Simulation summary

[RPBE] near-interface Ge dangling bond backed by three Ge, HfO2 on Ge(001), 0.7 Å into the Ge from interface 2, the lower (001) face of Ge against HfO2, total charge 0, reaction: Ge-H + HF → Ge-F + H2 (remark: one path at one site in one model; an end point may not be fully relaxed; the path dips below its start; not checked against measurements): energy of the initial state relative to the neutral passivated site alone and HF in the gas = -0.26 eV